{"compound": "SrZnNiSi₂N", "space_group": "F222", "method": "LDA", "remark": "doubtful: it includes the strain energy of another functional's geometry", "energy of mixing ΔE_mix (reference states: SrNi₂Si₂N and SrZn₂Si₂N, both in space group I4/mmm) [meV/atom]": 16.6}